First-principles data

Calculations on Mn1 O2 S2 Sr2 Zn1 [P3m1, No. 156] with r2SCAN yield a density of states effective mass for electrons of 0.35 m_e, a conduction band effective density of states Nc at 300 K of 5.1e+18 cm^-3, a CB1–CB2 separation within the CBM spin channel of 0.26 eV, a hole effective mass mp* of 7.4 m_e, a hole DOS mass mdh of 6.5 m_e and an effective density of states for holes at T = 300 K of 4.1e+20 cm^-3.